DFT results

an adlayer of CH3CH(CH2)CH3 on Al-terminated D023-ZrAl3(110), 1.47 nm² cell by rev-vdW-DF2 (remark: not checked against measurements; the surface itself rearranges; may be far too high, as forms that rebuild the surface were set aside) -> mean formation energy per adsorbate at 6.1 per nm², against CH₄(g) and H₂(g) 2.90 eV
NH(ads) on Rh(100), surface cell area 1.16 nm² by r2SCAN+rVV10//rev-vdW-DF2 (remark: the surface itself rearranges; lies above a mixture of thinner and denser layers in rev-vdW-DF2) -> mean formation energy per adsorbate at 10.3 per nm², against NH₃(g) and H₂(g) 0.23 eV
adlayer of iPr-amd on Al/Cu-terminated θ-CuAl2(101), 1.88 nm² cell, iPr-amd: N,N'-diisopropylacetamidinate by RPBE//rev-vdW-DF2 (remark: not checked against measurements) -> mean energy of formation per adspecies at a surface density of 0.5 nm⁻², relative to CH₄(g), NH₃(g) and H₂(g) 8.28 eV, mean energy of formation per adspecies at a surface density of 1.1 nm⁻², relative to CH₄(g), NH₃(g) and H₂(g) 8.43 eV, mean energy of formation per adspecies at a surface density of 1.6 nm⁻², relative to CH₄(g), NH₃(g) and H₂(g) 8.66 eV
adlayer of CHC on the Al-terminated (101̄1) surface of Ni₂Al₃, surface cell area 1.21 nm² by r2SCAN+rVV10//rev-vdW-DF2 (remark: not checked against measurements; the surface itself rearranges; at best metastable in rev-vdW-DF2) -> mean formation energy per adsorbate at 9.1 per nm², against CH₄(g) and H₂(g) 3.92 eV, mean formation energy per adsorbate at 10.8 per nm², against CH₄(g) and H₂(g) 4.21 eV